| Crystal | System | Functional | Remark | Result |
|---|---|---|---|---|
| gas-phase oxidative addition of HBr to W(CO)5 to form WHBr(CO)5 | - | PW6B95-D3(BJ)//ωB97X-D3(BJ) | the same calculation in ωB97M-V missed its lab check on activation energies; part of the path wasn't followed, so the barrier may be higher | TS enthalpy at 298 K relative to separated reactants (singlet pathway, step 2 of 2) -53.3 kJ mol⁻¹ |
| the gas-phase ligand exchange Mo((CH3)3CN)2(N(CH3)2)2 + BH3 → MoH((CH3)3CN)2(N(CH3)2) + BH2N(CH3)2 | - | r2SCAN-D4//ωB97X-D3(BJ) | not checked against measurements | TS enthalpy at 298 K relative to separated reactants (singlet pathway, step 2 of 2) -106.6 kJ mol⁻¹ |
| reaction IrCl(CO)3(g) + SiH2Cl2(g) → Ir(SiHCl2)(CO)3(g) + HCl(g) | - | PW6B95-D3(BJ)//ωB97X-D3(BJ) | not checked against measurements | TS enthalpy at 298 K relative to separated reactants (singlet pathway, step 2 of 2) 53.8 kJ mol⁻¹ |
| the gas-phase insertion RuCl2(CO)3 + SiF2 → Ru(SiClF2)Cl(CO)3 | - | r2SCAN-D4//ωB97X-D3(BJ) (ωB97X-V for some structures) | the same calculation in ωB97M-V missed its lab check on activation energies; part of the path wasn't followed, so the barrier may be higher | TS enthalpy at 298 K relative to separated reactants (singlet pathway, step 2 of 2) -236.3 kJ mol⁻¹ |
| the gas-phase protolysis Pt(CH3)2CpI + HI → Pt(CH3)CpI2 + CH4 | - | PW6B95-D3(BJ)//ωB97X-D3(BJ) | the same calculation in ωB97M-V missed its lab check on activation energies | TS enthalpy at 298 K relative to separated reactants (singlet pathway, step 1 of 2) 103.0 kJ mol⁻¹ |
| gas-phase reaction Ti(N(CH3)2)4 + SiH2Cl2 → TiH(N(CH3)2)3 + SiHCl2N(CH3)2 | - | ωB97M-V//ωB97X-D3(BJ) | not checked against measurements | TS enthalpy at 298 K relative to separated reactants (singlet pathway, step 2 of 2) 15.4 kJ mol⁻¹ |
| reaction IrCl(CO)3(g) + Si2Cl6(g) → Ir(SiCl3)(CO)3(g) + SiCl4(g) | - | ωB97M-V//ωB97X-D3(BJ) | not checked against measurements | TS enthalpy at 298 K relative to separated reactants (singlet pathway, step 2 of 2) -28.6 kJ mol⁻¹ |
| bimolecular gas-phase exchange MoO2I2 + BCl3 → MoO2ClI + BCl2I | - | CCSD(T)//ωB97X-D3(BJ) | not checked against measurements; a lower saddle may exist; its basis overbinds saddles with such heavy atoms, so the barrier is probably too low | TS enthalpy at 298 K relative to separated reactants (singlet pathway, step 2 of 2) 57.3 kJ mol⁻¹ |
| gas-phase oxidative addition Ru(acac)2(CO) + N2H4 → Ru(acac)2(NH2)2(CO) | acac: acetylacetonate | PW6B95-D3(BJ)//ωB97X-D3(BJ) | the same calculation in ωB97M-V missed its lab check on activation energies; spin-contaminated | TS enthalpy at 298 K relative to separated reactants (singlet pathway, step 2 of 2) 114.0 kJ mol⁻¹ |
| gas-phase ligand exchange Ni(dmap)2 + Si2H6 → NiH(dmap) + CH3N(CH3)CH2CH(CH3)OSiH2SiH3 | dmap: 1-dimethylamino-2-propoxide | PBE0-D3(BJ)//ωB97X-D3(BJ) | not checked against measurements | H(TS) − H(separated reactants) at 298 K for triplet step 1 of 2 0.5 kJ mol⁻¹ |
| gas-phase ligand-exchange reaction Rh(hfac)(CO)2 + AlH(CH3)2 → RhH(CO)2 + Al(hfac)(CH3)2 | hfac: hexafluoroacetylacetonate | r2SCAN-D4//ωB97X-D3(BJ) | not checked against measurements | TS enthalpy at 298 K relative to separated reactants (singlet pathway, step 1 of 2) -30.7 kJ mol⁻¹ |
| bimolecular gas-phase exchange PtF6 + SiCl4 → PtClF5 + SiCl3F | - | ωB97M-V//ωB97X-D3(BJ) | not checked against measurements; DFT didn't confirm the whole path; strong spin-orbit coupling is left out | H(TS) − H(separated reactants) at 298 K for triplet step 2 of 2 -69.3 kJ mol⁻¹ |
| the gas-phase ligand exchange HfF4 + BCl3 → HfClF3 + BCl2F | - | ωB97M-V//ωB97X-D3(BJ) | not checked against measurements | TS enthalpy at 298 K relative to separated reactants (singlet pathway, step 2 of 2) -45.0 kJ mol⁻¹ |
| gas-phase reaction Ir(C2H4)(acac) + CH4 → IrH(C2H4)(acac)(CH3) | acac: acetylacetonate | ωB97M-V//ωB97X-D3(BJ) | this method missed its lab check on activation energies | TS enthalpy at 298 K relative to separated reactants (singlet pathway, step 2 of 2) -73.2 kJ mol⁻¹ |
| gas-phase oxidative addition of GeH4 to Ru(CO)3 to form RuH(GeH3)(CO)3 | - | CCSD(T)//ωB97X-D3(BJ) | the same calculation in ωB97M-V missed its lab check on activation energies; its basis overbinds saddles with such heavy atoms, so the barrier is probably too low | TS enthalpy at 298 K relative to separated reactants (singlet pathway, step 2 of 2) -135.5 kJ mol⁻¹ |